First-principles data

amorphous InGaZnO4 of low density (5.24 g/cm³), Zn atom (neighbours O at 1.93, 1.96, 1.96 and 2.11 Å; nearest metal Ga at 2.93 Å), defect-free, quenched sample 8
functional: HSE06 ΔSCF on r2SCAN geometries
remark: not checked against measurements; a learned potential made the glass
core-level Zn 2p binding-energy shift (relative to its element's mean in the defect-free film): 0.04 eV

amorphous 1:3:2 indium-gallium-zinc oxide, Zn atom (neighbours O at 1.92, 1.96 and 1.98 Å; H at 1.76 Å; nearest metal Ga at 2.96 Å; 1.76 Å from the defect) at interstitial H (charge -1; as H on metal; nearest metals Zn at 1.8 Å, In at 1.8 Å, Ga at 2.6 Å, Zn at 2.9 Å and Zn at 3.0 Å)
functional: r2SCAN ΔSCF
remark: not checked against measurements; a learned potential made the glass; usually not the lowest form at this charge; without the cell's charged background, about 0.2 eV higher per unit of positive charge
core-level Zn 2p binding-energy shift (relative to its element's mean in the defect-free film): -0.21 eV